Calculated properties

Al3Zr4C6 in P63/mmc | DFT-r2SCAN | mass density 5.36 g/cc | E_compound − E_competing phases -1 meV per atom | atomisation energy per atom 6.83 eV atom⁻¹ | electronic density of states at the Fermi level N(EF) 0.07 per eV per atom
La4CON2 in R-3m | DFT-r2SCAN | mass density 6.66 g/cc | E_compound − E_competing phases 98 meV per atom | atomisation energy per atom 6.03 eV atom⁻¹ | electronic density of states at the Fermi level N(EF) 0.22 per eV per atom
FeCoZnO4 in Imma | r2SCAN+U | mass density 5.47 g/cc
SnRb4O4 in P21/c | DFT-r2SCAN | mass density 4.23 g/cc | E_compound − E_competing phases -59 meV per atom | atomisation energy per atom 3.58 eV atom⁻¹
Sc2H2S in P-3m1 | DFT-r2SCAN | mass density 3.30 g/cc | E_compound − E_competing phases -29 meV per atom | electronic density of states at the Fermi level N(EF) 0.17 per eV per atom
TiV2O7 in P-1 | r2SCAN+U | mass density 2.41 g/cc | E_compound − E_competing phases 22 meV per atom
MoMg3N4 in P-43m | DFT-r2SCAN | mass density 3.64 g/cc | E_compound − E_competing phases 57 meV per atom | atomisation energy per atom 4.68 eV atom⁻¹
VYbCa3O5 in Cm | r2SCAN+U | mass density 5.44 g/cc | E_compound − E_competing phases 81 meV per atom